First-principles data

formula & space group & functional & volume [Å³ per atom] \\
\hline
magnesium vanadium oxide (Mg15V2O18) & C2/m, no. 12 & r2SCAN+U & 9.6 \\
Hf3TaSi4As4 & P4mm, no. 99 & r2SCAN meta-GGA & 17.2 \\
LiBeNbO3 & P3m1 & r2SCAN meta-GGA & 8.8 \\
RbAg2VSe3S & C2, no. 5 & r2SCAN meta-GGA & 27.5 \\
YCr4C4 & I4/m & r2SCAN meta-GGA & 10.8 \\
Mg2Ti2C & P-3m1 & r2SCAN meta-GGA & 16.7 \\
NbCu2Hg6 & Immm & r2SCAN meta-GGA & 19.4 \\
V4CrRu6Te & I4/mmm & r2SCAN meta-GGA & 15.7 \\